vdW-DF run on orthorhombic Pb2FeTaO6 (Amm2), neutral oxygen vacancy defect (Vac_O) (next to 2 Ta), 30-atom simulation cell (remark: not the ground state; doubtful: the moment doesn't fit the electron count, so bands are partly filled on this k-mesh) finished: cell spin magnetic moment = 12.39 μB, max. atomic spin moment ms = 3.729 μB
r²SCAN+D4 run on infinite-layer CaCuO2, substitutional fluorine impurity at the oxygen site (F_O), 1 out of 16 finished: substitutional energy = -1.31 eV
DFT (PBEsol) run on Sc4SbTe3 (C2/m) finished: average DOS within approximately ±0.4 eV of the Fermi level = 0.668 states/eV per atom
HSE06 hybrid DFT run on orthorhombic Mg4La2RhAg (Amm2), substitutional yttrium impurity at the lanthanum site (Y_La) (13-fold site), 1 out of 8 finished: average DOS within approximately ±0.4 eV of the Fermi level = 0.480 states/eV per atom
GW (G0W0@r²SCAN) run on monoclinic Ca5MgS6 (C2/m), (010)-oriented surface, 5.9 Å thick finished: calculated smallest valence-to-conduction band gap at the same k-point = 3.887 eV
rev-vdW-DF2 run on tetragonal Hf4C3N (P4/mmm), (110)-oriented surface, 4.6 Å thick (remark: doubtful: it includes the strain energy of another functional's geometry) finished: γ_surf = 2.31 J/m2
PET-MAD-S 1.6 (machine-learned potential) run on CsRb3Tl2Cl10 (Pmm2) finished: cell volume per atom = 34.5 A^3/atom
r²SCAN+rVV10 run on monoclinic HfTiSe3Te (P21/m), substitutional niobium impurity at the titanium site (Nb_Ti), 1 out of 4 finished: average DOS within approximately ±0.4 eV of the Fermi level = 0.392 states/eV per atom
vdW-DF2 run on L12 Ni3Al, (311)-oriented surface, 6.4 Å thick finished: average DOS within approximately ±0.2 eV of the Fermi level = 1.051 states/eV per atom, spin polarisation in the vicinity of the Fermi level = -33.15 %, max. atomic spin moment ms = 0.311 μB
HSE06 hybrid DFT run on UB2O6, neutral oxygen vacancy defect (Vac_O) (next to 1 U) in a sheet, 27-atom simulation cell (remark: doubtful) finished: ionization energy = 6.02 eV
r²SCAN+SOC run on monoclinic TaV5C4 (C2/m), (100)-oriented surface, 18.4 Å thick finished: average DOS within approximately ±0.2 eV of the Fermi level = 0.702 states/eV per atom
BEEF-vdW run on monoclinic ZrNbSn2Te7Se (Pm) (remark: doubtful: it includes the strain energy of another functional's geometry) finished: formation energy from the elements = -0.38 eV/atom
r2SCAN meta-GGA run on tetragonal ordered In0.75Al0.25As (P-4m2), neutral native indium interstitial (In_i), 32-atom cell, μi = μi(pure element) (remark: doubtful) finished: defect formation enthalpy ΔHf = 3.51 eV
r2SCAN meta-GGA run on tetragonal Cs2IBr3F2 (I4mm) finished: electron effective mass m* = 0.48 m_e
HSE06 hybrid DFT run on tetragonal ZrPd5In4 (P4/mmm) finished: calculated energy band gap = 0.00 eV
DFT-LDA run on rhombohedral CdInSbSe (R3m), (11-20)-oriented surface, 13.4 Å thick finished: ionization energy = 5.14 eV